DFT results

We ran r2SCAN+D3(BJ) on Zr3TiSe2Te6 in P2/m (+1% biaxial strain in the (001) plane) and found that its largest Se–ligand distance in the first coordination shell is 2.712 Å and its strain perpendicular to the (001) plane is -0.469 %.

When Sn<sub>2</sub>TiSe<sub>6</sub> in C2/m, no. 12 (-1.2% [010] uniaxial strain) is calculated with r2SCAN+D3(BJ), the largest Se–ligand distance in the first coordination shell is 2.747 Å and the mean transverse normal strain is 0.357 %.

When monoclinic As<sub>2</sub>Se<sub>3</sub> ((010) biaxial strain, ε = +0.75%) is calculated with r2SCAN+D3(BJ), the largest Se–ligand distance in the first coordination shell is 2.450 Å and the strain perpendicular to the (010) plane is -0.338 %.

When Se in C2/m, no. 12 (under 3 GPa pressure) is calculated with r2SCAN+D3(BJ), the largest Se–ligand distance in the first coordination shell is 2.154 Å and the change in cell volume is -13.57 %.

We ran r2SCAN+D3(BJ) on TeSe<sub>3</sub>O<sub>8</sub> in Ama2, no. 40 and found that its largest Se–ligand distance in the first coordination shell is 1.810 Å.

When ordered Zn<sub>0.5</sub>Hg<sub>0.5</sub>Se in Cm, no. 8 (-1% [001] uniaxial strain) is calculated with DFT-r2SCAN, the largest Se–ligand distance in the first coordination shell is 2.674 Å and the mean transverse normal strain is 0.338 %.

We ran rVV10 on TaSn<sub>2</sub>Se<sub>4</sub>Te<sub>2</sub> in C2/m, no. 12 ((001) biaxial strain, ε = +0.5%) and found that its largest Se–ligand distance in the first coordination shell is 2.867 Å and its strain perpendicular to the (001) plane is -0.562 %.

When Au2Al2Se3Te in C2 (at 6 GPa) is calculated with DFT-r2SCAN, the largest Se–ligand distance in the first coordination shell is 2.501 Å and the change in cell volume is -12.74 %.

When K<sub>3</sub>GeSe<sub>3</sub> in C2/m, no. 12 ((010) biaxial strain, ε = -1.2%) is calculated with DFT-r2SCAN, the largest Se–ligand distance in the first coordination shell is 2.367 Å and the strain perpendicular to the (010) plane is 0.898 %.

We ran r2SCAN+rVV10 on PdTeSe in P2<sub>1</sub>/c, no. 14 (-0.8% [010] uniaxial strain) and found that its largest Se–ligand distance in the first coordination shell is 3.000 Å and its mean transverse normal strain is 0.579 %.

When ordered In<sub>0.75</sub>Ga<sub>0.25</sub>Se<sub>0.75</sub>S<sub>0.25</sub> in Cm, no. 8 (+1.5% [001] uniaxial strain) is calculated with r2SCAN+D3(BJ), the largest Se–ligand distance in the first coordination shell is 2.668 Å and the mean transverse normal strain is -0.400 %.

We ran HSE06+D3 on Se2S in C2 (-0.5% biaxial strain in the (010) plane) and found that its largest Se–ligand distance in the first coordination shell is 2.345 Å.

We ran DFT-r2SCAN on HgAg<sub>2</sub>GeSe<sub>2</sub>Te<sub>2</sub> in Fmm2, no. 42 (+3% [100] uniaxial strain) and found that its largest Se–ligand distance in the first coordination shell is 2.893 Å and its mean transverse normal strain is -1.090 %.

When α-SnSe in Pnma, no. 62 is calculated with r2SCAN+rVV10, the largest Se–ligand distance in the first coordination shell is 2.772 Å.

We ran DFT-r2SCAN on HgBaSe<sub>2</sub> in Amm2, no. 38 (+1% [100] uniaxial strain) and found that its largest Se–ligand distance in the first coordination shell is 2.658 Å and its mean transverse normal strain is -0.265 %.

When Hg<sub>2</sub>Cd<sub>5</sub>S<sub>6</sub>Se in Imm2, no. 44 (+1% [100] uniaxial strain) is calculated with DFT-HSE06, the largest Se–ligand distance in the first coordination shell is 2.654 Å and the mean transverse normal strain is -0.356 %.

We ran DFT-r2SCAN on BaSrAg2S2Se in Cm (at 3 GPa) and found that its largest Se–ligand distance in the first coordination shell is 3.182 Å and its change in cell volume is -5.506 %.

When ordered Mg<sub>0.75</sub>Zn<sub>0.25</sub>Se in Amm2, no. 38 ((010) biaxial strain, ε = -2%) is calculated with DFT-r2SCAN, the largest Se–ligand distance in the first coordination shell is 2.603 Å and the strain perpendicular to the (010) plane is 2.134 %.

When Ir<sub>2</sub>ZrSSe<sub>5</sub> in Cm, no. 8 (under 1.5 GPa pressure) is calculated with r2SCAN+rVV10, the largest Se–ligand distance in the first coordination shell is 2.672 Å and the change in cell volume is -3.756 %.

When SiSSe in Ima2, no. 46 is calculated with HSE06+D3, the largest Se–ligand distance in the first coordination shell is 2.268 Å.

When Pb6SSe5 in C2/m (-0.5% biaxial strain in the (100) plane) is calculated with DFT-HSE06, the largest Se–ligand distance in the first coordination shell is 3.120 Å and the strain perpendicular to the (100) plane is 0.496 %.

When β-Ga<sub>2</sub>Se<sub>3</sub> ((010) biaxial strain, ε = +4.5%) is calculated with DFT-r2SCAN, the largest Se–ligand distance in the first coordination shell is 2.528 Å and the strain perpendicular to the (010) plane is -1.920 %.

When InSbSe3 in Cmc21 (+1.5% uniaxial strain along [100]) is calculated with r2SCAN+D3(BJ), the largest Se–ligand distance in the first coordination shell is 3.068 Å and the mean transverse normal strain is -0.633 %.

We ran DFT-r2SCAN on ordered Mg<sub>0.4</sub>Cd<sub>0.6</sub>S<sub>0.8</sub>Se<sub>0.2</sub> in Imm2, no. 44 ((001) biaxial strain, ε = +0.75%) and found that its largest Se–ligand distance in the first coordination shell is 2.637 Å and its strain perpendicular to the (001) plane is -1.144 %.

We ran DFT-HSE06 on ZnCu<sub>2</sub>SiSSe<sub>3</sub> in Cm, no. 8 ((001) biaxial strain, ε = -0.8%) and found that its largest Se–ligand distance in the first coordination shell is 2.490 Å and its strain perpendicular to the (001) plane is 0.927 %.

When Cd3Zn2Se4Te in Cm (at 6 GPa) is calculated with DFT-HSE06, the largest Se–ligand distance in the first coordination shell is 2.600 Å and the change in cell volume is -9.028 %.

We ran r2SCAN+D3(BJ) on P<sub>2</sub>Se in P2<sub>1</sub>/m, no. 11 ((001) biaxial strain, ε = +1.5%) and found that its largest Se–ligand distance in the first coordination shell is 2.325 Å and its strain perpendicular to the (001) plane is -0.704 %.

When CdHg5Se2Te4 in Cm (at 1 GPa) is calculated with DFT-r2SCAN, the largest Se–ligand distance in the first coordination shell is 2.713 Å and the change in cell volume is -2.180 %.

When In<sub>2</sub>ZnS<sub>2</sub>Se<sub>2</sub> in P1, no. 1 (under 8 GPa pressure) is calculated with DFT-HSE06, the largest Se–ligand distance in the first coordination shell is 2.541 Å and the change in cell volume is -14.90 %.

When ZnMgCd<sub>4</sub>Se<sub>5</sub>Te in Cm, no. 8 ((001) biaxial strain, ε = -1%) is calculated with DFT-HSE06, the largest Se–ligand distance in the first coordination shell is 2.688 Å and the strain perpendicular to the (001) plane is 1.080 %.

When Pb2MgSnSe4 in P2/m (+2.25% uniaxial strain along [010]) is calculated with DFT-r2SCAN, the largest Se–ligand distance in the first coordination shell is 3.146 Å and the mean transverse normal strain is -0.658 %.

When BiSc<sub>3</sub>SeTe<sub>5</sub> in Cm, no. 8 ((100) biaxial strain, ε = +2%) is calculated with r2SCAN+rVV10, the largest Se–ligand distance in the first coordination shell is 3.366 Å and the strain perpendicular to the (100) plane is -1.459 %.